Calculated properties

C2NbV [P-6m2, No. 187], at p = 5 GPa; WC; density of electronic states g(E) within roughly 0.2 eV on either side of the Fermi level: 0.532 states/eV per atom; mean Fermi speed: 3.783 10⁵ m/s
Ga5Al3Te3Se5 [P3m1], at 1 GPa; DFT-LDA (remark: doubtful: the gap is so narrow that the bands may be inverted); effective mass of electrons: 0.36 m_e